Calculated properties

According to harmonic transition-state theory on r2SCAN+rVV10//rev-vdW-DF2, the reaction SiH3CH3* → CH3* + SiH3* on Ni/Si-terminated NiSi(111) precovered with 1.9 Me-amd per nm² (1.54 nm² cell, Me-amd: N,N'-dimethylacetamidinate) (remark: the same calculation in rev-vdW-DF2 missed its lab check on clean surfaces' barriers; the layer rearranges into a higher form than its reference, and a lower one may exist; the barrier may be too high, as the path starts above the reactants' lowest state; the search may have missed a lower arrangement of the layer; only an estimate, as no saddle converged) has a log10 kb (s⁻¹ per site, unit coverages) at 300 °C of -7.9.
According to PBEsol, Zn_2 on TiN(111):F, with F in all sites of the next N layer (lowest form found, unreacted with the surface) (remark: the same calculation in r2SCAN+rVV10 missed its lab check; an idealized termination) has an island binding energy per atom with respect to well-separated adatoms (> 0 if bound) of 0.07 eV, a ΔE for detaching one adatom to infinite separation on the surface of 0.13 eV, a formation energy per atom relative to the bulk metal of 1.50 eV and an Eb = (E_slab + n E_atom − E_cluster/slab)/n of 0.09 eV.
According to RPBE//rev-vdW-DF2, CH2NC on Al/Cu-terminated η2-CuAl(001) (axis setting b < c < a) (remark: the same calculation in rev-vdW-DF2 missed its lab check) has an E_form (ref. CH4(g), NH3(g), H2(g)) of 4.14 eV.
According to harmonic transition-state theory on optB88-vdW//rev-vdW-DF2, the reaction CH2CHC* → CHCHC* + H* on Si-terminated Mo5Si3(110) (remark: the same calculation in rev-vdW-DF2 missed its lab check on barriers) has a log10 of the forward rate constant in s⁻¹ at 200 °C of -0.8, a log10 of the forward rate constant in s⁻¹ at 300 °C of 1.7, a log10 of the forward rate constant in s⁻¹ at 400 °C of 3.4 and a log10 kb (s⁻¹ per site, unit coverages) at 300 °C of 2.9.
At the RPBE level, an individual Fe atom on an uncovered NiAl(110) substrate (remark: the same calculation in r2SCAN+rVV10 missed its lab check on metal adatoms) shows an energy of adsorption from the free atom (negative for stable adsorption) of -2.882 eV.
At the r2SCAN level, an In atom (bonded to 5 O; 3.76 Å from the defect) at an O vacancy holding one H (charge +1; as H on metal; the missing O was bonded to 2 In, 1 Ga and 1 Zn; nearest metals Ga at 1.7 Å, In at 2.2 Å, In at 2.3 Å, Zn at 2.7 Å and Ga at 3.2 Å) in amorphous phase of In-Ga-Zn-O with 3:1:1 cation stoichiometry (remark: not checked against measurements; a learned potential made the glass; includes a lasting rearrangement of the glass; without the cell's charged background, about 0.2 eV higher per unit of positive charge; with the core hole its sign may differ) shows an In 1s binding energy shift in the initial-state approximation, relative to the In mean in the pristine film of 0.33 eV and an initial-state chemical shift of the In 1s XPS binding energy from the same atom's defect-free value of 0.01 eV.
At the rev-vdW-DF2 level, solid Al2(CH2SiMe3)4(OiPr)2 (CH2SiMe3 has SMILES C[Si](C)(C)[CH2-]) (molecular crystal, space group P-1, 2 formula units per primitive cell, hypothetical packing copied from the In analogue) shows an average aluminum–oxygen bond length of 1.871 Å, an average aluminum–carbon bond length of 1.979 Å, a minimum intermolecular H–H distance of 2.17 Å, a shortest intermolecular carbon–hydrogen contact distance of 2.75 Å and a minimum intermolecular C–C distance of 3.38 Å.
At the HSE06 level, a substitutional carbon impurity at the oxygen site next to a substitutional zinc impurity at the aluminum site (C_O–Zn_Al) in alpha-Al2O3 [R-3c] (in its lowest form at each charge) (remark: the supercell may bias an open shell's anisotropy; not checked against measurements) shows a thermodynamic transition level ε(+2/+1) relative to the valence band maximum at a hydrostatic volumetric strain of -1.5% of 2.980 eV, a thermodynamic transition level ε(+2/+1) relative to the valence band maximum at a hydrostatic volumetric strain of +1.5% of 3.080 eV, a (+2/+1) charge transition level above the VBM at -2% biaxial strain in the (001) plane of 2.965 eV, a (+2/+1) charge transition level above the VBM at +2% biaxial strain in the (001) plane of 2.920 eV, a thermodynamic transition level (+2/+1) relative to the valence band maximum, uniaxial stress along [100] giving -1% strain, energetically preferred orientation of 3.025 eV and a thermodynamic transition level (+2/+1) relative to the valence band maximum, uniaxial stress along [100] giving +1% strain, energetically preferred orientation of 2.980 eV.
According to r2SCAN on HSE06 geometries, rhodium in an interstitial position (Rh_i) in diamond cubic Si (charge +1, spin 1, about Td symmetry, nucleus: Si with 4 Si at 2.36 Å, 6.08 Å from the atom with the most spin, mean of 24 alike) (remark: the isotropic part lacks core polarization) has an A_iso(²⁹Si) of -0.89 MHz and a ²⁹Si anisotropic hyperfine parameter b (with A∥ = a + 2b) of -0.55 MHz.
According to transition-state theory with Eckart tunneling on r2SCAN-D4//ωB97X-D3(BJ), the gas-phase ligand exchange Rh(Me-amd)(CO)2 + Al(CH3)3 → Rh(CH3)(CO)2 + Al(Me-amd)(CH3)2 (Me-amd: N,N'-dimethylacetamidinate) (remark: not checked against measurements; one step's saddle wasn't found in DFT; overstated, as the saddle lies below the reactants; the pair may be trapped as a complex) has a log10 of the high-pressure-limit rate constant (cm³ molecule⁻¹ s⁻¹) at 100 °C of -9.9, a log10 of the high-pressure-limit rate constant (cm³ molecule⁻¹ s⁻¹) at 200 °C of -10.9, a log10 of the high-pressure-limit rate constant (cm³ molecule⁻¹ s⁻¹) at 300 °C of -11.7 and a log10 of the high-pressure-limit rate constant (cm³ molecule⁻¹ s⁻¹) at 400 °C of -12.2.
At the r2SCAN level, Si diffusion along the Σ11 [1-10] symmetric tilt boundary with a (332) boundary plane in fcc Al (remark: this method missed its lab check) shows an energy difference between substitutional Si and the most stable state of Si there of 0.00 eV, a relative stability of the Si_Al–V_Al pair (energy above the most stable Si state there) of 0.42 eV and a Si interstitial(cy) energy relative to the Si ground-state configuration there of 0.19 eV.
At the r2SCAN level, a substitutional chromium impurity at the zirconium site (Cr_Zr) in ZrSi2 [Cmcm] (rich limits set by the pure elements or spontaneous vacancies, ignoring other compounds) (remark: not checked against measurements; may not be converged with the cell's size) shows a heat of solution of bulk chromium at the Zr-rich limit of 2.50 eV and a heat of solution of bulk chromium at the Si-rich limit of 0.91 eV.
According to r2SCAN, a substitutional tantalum impurity at the aluminum site (Ta_Al) in 2H-AlN (net spin 1 μB at charge +1 and 2 μB at charge 0) (remark: such values missed their lab check) has a reorganisation energy λ for q = +1, starting at the q = 0 equilibrium geometry of 0.76 eV, a Huang–Rhys factor for lattice relaxation after the charge-state change 0 → +1, evaluated in charge state +1 of 18, an effective harmonic phonon energy of the q = +1 potential energy curve in the +1/0 configuration coordinate diagram of 35 meV, a reorganisation energy λ for q = 0, starting at the q = +1 equilibrium geometry of 0.73 eV, a Huang–Rhys factor for lattice relaxation after the charge-state change +1 → 0, evaluated in charge state 0 of 17 and an effective harmonic phonon energy of the q = 0 potential energy curve in the +1/0 configuration coordinate diagram of 34 meV.
At the DD-r2SCAN + one-dimensional multiphonon theory with HSE06 coupling level, N on O's site next to Sn on In's site in InGaZnO4 [P2/m] (with its cations ordered, on the In site with 6 O neighbours at a mean 2.19 Å and the O site with 1 Ga + 3 In neighbours at a mean 2.15 Å, net spin 1 μB at charge +1 and 0 μB at charge 0) (remark: the pair isn't bound at some charges; such values missed their lab check badly, and real capture can be far faster) shows a direct MPE hole capture cross section at room temperature (initial charge 0) of 5.6e-16 cm².
At the B3LYP-D4/C-PCM level, the third transition state in the aqueous cleavage of the Sn-O bond of Sn(OH)3-OIn(OH)2(H2O) (a cluster model of an oxide of In, Ga, Zn or Sn, such as IGZO or ITO) by HF with H3O⁺ (3 further explicit waters, etchant at 1 mol/L, its parts already together, a path on which the metal first binds the new group; at this point: Sn-O breaks) shows a Sn–O(leaving group) distance of 2.867 Å and an abs(ν_imag) of 112 1/cm.
According to r2SCAN, cleavage on the (101) plane of TiO2 [I41/amd] (anatase structure, cut between atomic planes 1.18 Å apart, with O outermost on both sides) has an areal density of broken bonds of 10.3 per nm² and a longitudinal stiffness coefficient C_nnnn along the plane normal n of 335 GPa.
According to r2SCAN+rVV10, the band of the skeletal bend at N bonded to two C and Hf (mixed with the skeletal bend at Hf bonded to N and three O; one mode per cell) at the reacting site after the step (O)2Hf(NEtMe)2* + H2O → (O)2Hf(NEtMe)(OH)* + HNEtMe (earlier: Hf(NEtMe)4 binds at O-H and loses NEtMe as HNEtMe, then the grafted group loses NEtMe as HNEtMe to another O-H) on amorphous SiO2 surface with 4.1 OH groups per nm² (1.5 nm² cell) (remark: one small patch, and a learned potential made the glass; the product may have lower forms) has a relative weight of the specified vibration in the band of 39 %.
According to r2SCAN + T-matrix and Boltzmann transport, a substitutional cobalt impurity at the germanium site (Co_Ge) in zincblende Ge0.5Si0.5 (ordered model, neutral, 1 unpaired electron) (remark: this method missed its lab check; leaves out scattering by the defect's spin or reorientation; rough, as its electronic state depends on the k-points; the real, disordered material conducts heat much less well) has a phonon thermal conductivity at room temperature and a defect density of 1 × 10¹⁷ cm⁻³ of 125 W/m·K, a 300 K lattice thermal conductivity at a defect density of 1E18 cm-3 of 110 W/m·K, a lattice thermal conductivity at room temperature for a defect concentration of 1 × 10¹⁹ cm⁻³ of 75.9 W/m·K, a κ_latt(300 K) at a defect concentration of 1×10²⁰ cm⁻³ of 32.6 W/m·K and a lattice thermal conductivity (LTC) with 1 × 10^21 defects/cm^3 at room temperature of 9.70 W/m·K.
At the r2SCAN+rVV10 level, the band of the rock of CH3 bonded to Si (mixed with the antisymmetric Si-C stretch of CH3 bonded to Si; the 2nd highest in wavenumber of 3 such; 2 modes per cell) at the reacting site after the step SiMe3* → SiMe2* + Me* (earlier: SiMe3(NMe2) dissociates at its bond to NMe2) on bare Ir(111) (1.0 nm² cell) (remark: not checked against measurements; the product may have lower forms) shows an infrared intensity per cell for polarization perpendicular to the surface of 0.1 km/mol.
According to HSE06 on r2SCAN geometries, Au on Ge's site at the 30° Shockley partial in Ge [Fd-3m] (Burgers vector 1/6⟨112⟩, line along ⟨110⟩, glide plane (111), core structure: glide set, with its core atoms paired along the line, one defect per 16.1 Å of line) (remark: the same calculation in r2SCAN missed its lab check in Si; an electronic state is unsure) has an Eb to the dislocation (Eb > 0 attractive), EF − E_VBM = 0.11 eV of 1.34 eV and an Eb to the dislocation (Eb > 0 attractive), EF − E_VBM = 0.61 eV of 1.45 eV.
At the r2SCAN level, an O atom (bonded to 2 In and 2 Zn; 2.40 Å from the defect) at an O vacancy holding one H (charge +1; as H on metal; the missing O was bonded to 1 Ga and 3 Zn; nearest metals Ga at 1.7 Å, Zn at 2.0 Å, Zn at 2.1 Å, Zn at 2.6 Å and Zn at 3.4 Å) in amorphous In-Ga-Zn oxide (In:Ga:Zn = 1:3:6) (remark: such values missed their lab check; a learned potential made the glass) shows a ¹⁷O NMR quadrupolar coupling parameter C_Q of 1.40 MHz and an EFG asymmetry parameter η of 0.57.
According to G0W0@ωB97X-D3(BJ)//ωB97X-D3(BJ), gaseous GaCl2(NSi2H6) (name: dichloro(disilylamido)gallium) (remark: not checked against measurements) has a binding energy of occupied level 2, counted from the highest, with levels of like energy grouped of 11.8 eV, a binding energy of occupied level 3, counted from the highest, with levels of like energy grouped of 12.0 eV, a binding energy of occupied level 4, counted from the highest, with levels of like energy grouped of 12.1 eV, a binding energy of occupied level 5, counted from the highest, with levels of like energy grouped of 12.5 eV, a binding energy of occupied level 6, counted from the highest, with levels of like energy grouped of 12.6 eV and a binding energy of occupied level 7, counted from the highest, with levels of like energy grouped of 12.8 eV.
At the LDA on r2SCAN+rVV10 geometries level, an unsupported 6-cation-layer slab model of the rutile (P42/mnm) SnO2 (110) surface (2×1 cell, bare, doped with 2 Al for Sn and 1 O vacancy per 43 Å² cell, dopants in the second cation layer) (remark: the same calculation in r2SCAN+rVV10 missed its lab check) shows a dopant segregation energy referenced to the central layers of the film (negative values favour segregation) of 0.109 eV per Al.
According to r2SCAN+rVV10, t-phase ZrO2 (P42/nmc) doped with 6.25% Sc (cation-site basis) and 3.12% H (anion-site basis) (stress-free, one quasi-random Zr30Sc2O62H2 cell) has a theoretical density of 5.933 g/cm^3 and an effective polar phonon frequency of 222 1/cm.
At the HSE06 ΔSCF on r2SCAN geometries level, an O atom (of a hydroxyl; neighbours Ga at 2.05 Å (which has 5 O), In at 2.25 Å (3 O), In at 2.28 Å (6 O); H at 1.021 Å; 1.02 Å from the defect) at interstitial H (charge -1; as a hydroxyl; nearest metals Ga at 2.3 Å, Ga at 2.5 Å, In at 2.6 Å, In at 3.1 Å and In at 3.2 Å) in amorphous In-Ga-Zn oxide (In:Ga:Zn = 3:2:1) (remark: a learned potential made the glass; metals trap two of the electrons, and in HSE06 such forms are almost never as stable as charge +1; includes a lasting rearrangement of the glass; without the cell's charged background, about 0.2 eV higher per unit of positive charge) shows an O 1s core-level binding energy shift relative to the O average in the defect-free film of 0.53 eV.
At the r2SCAN level, Ho-doped antipolar orthorhombic Pbca ZrO2 with 18.8% Ho on the cation sites and 4.69% charge-compensating O vacancies on the O sites (stress-free, one quasi-random Zr26Ho6O61 cell) (remark: not checked against measurements; the antipolar phase is strongly distorted; a more distorted form of the stress-free antipolar phase is lower) shows a shortest pseudocubic lattice parameter of 5.112 Å, an intermediate pseudocubic lattice constant of 5.173 Å and a longest pseudocubic lattice constant of 5.269 Å.
At the r2SCAN+rVV10//rev-vdW-DF2 level, adsorbed IrCl(CO)3 on IrAl(110) (mixed Al/Ir termination, Al precoverage 3.9 nm⁻²) (1.02 nm² cell) (remark: the same calculation in rev-vdW-DF2 missed its lab check on clean surfaces; an adsorbed state may be short-lived; it may split as it lands) shows an adsorbate binding energy (negative = attractive) of -3.23 eV.
According to r2SCAN, an In atom (neighbours O at 1.98, 2.05, 2.13 and 2.14 Å; nearest metal Zn at 3.18 Å) in amorphous In-Zn oxide (In:Zn = 1:5) (defect-free, quenched sample 5) (remark: not checked against measurements; a learned potential made the glass) has an In 1s binding energy shift in the initial-state approximation, relative to the In mean in the pristine film of 0.24 eV.
According to RPBE//r2SCAN+rVV10, the reaction Ba* + F* + H2(g) → BaH* + HF(g) at a top Ba atom (originally bonded to 7 F) on (111)-oriented BaF2 surface (1.48 nm² cell) (remark: not checked against measurements) has a reaction energy of ligand uptake of 2.31 eV.
At the r2SCAN + T-matrix and Boltzmann transport level, a substitutional iron impurity at the carbon site (Fe_C) in 3C-SiC [F-43m] (charge +3, 3 unpaired electrons, Fe relaxed off the site, like an interstitial beside a vacancy, no free-carrier scattering, 1e20 defects/cm³) (remark: this method missed its lab check on dopants that give free carriers; the defect's scattering is probably a little low; leaves out scattering by the defect's spin or reorientation) shows a mean defect-induced phonon scattering rate at 2 THz of 0.73 ns⁻¹, a mean defect-induced phonon scattering rate at 3 THz of 6.7 ns⁻¹, a mean defect-induced phonon scattering rate at 4 THz of 150 ns⁻¹, a mean defect-induced phonon scattering rate at 6 THz of 210 ns⁻¹, a mean defect-induced phonon scattering rate at 8 THz of 230 ns⁻¹ and a mean defect-induced phonon scattering rate at 12 THz of 180 ns⁻¹.
At the rev-vdW-DF2 level, outward O migration at the Al-terminated (110) surface of TiAl in its γ phase (indices of the four-atom cell, the most weakly bound atom of an adsorbed layer of 10.2 O atoms/nm² (7 per cell), with the others left on the surface, from its most stable site up to 2.15 Å deep to that on the surface) (remark: not checked against measurements; metastable, as a structure with another adatom moved lies lower; a lower minimum on the inner side makes the barrier from there higher; the saddle leads to a state with another adatom moved) shows an overall classical barrier height (ZPE excluded) of 0.61 eV, a zero-point energy (ZPE) contribution to the activation barrier of -0.03 eV and a pre-exponential factor at 300 °C of 8e+12 s⁻¹.
According to RPBE on rescaled r2SCAN geometries, the C-O pair (interstitial C and interstitial O) in Mo [Im-3m] (108-site supercell, 3.81 Å apart, sharing 1 host neighbour, C beside 6 Mo, O beside 4 Mo) (remark: not checked against measurements; the interaction reaches far, so further shells and periodic images may matter) has a binding energy Eb (positive values indicate an attractive interaction) of 0.341 eV.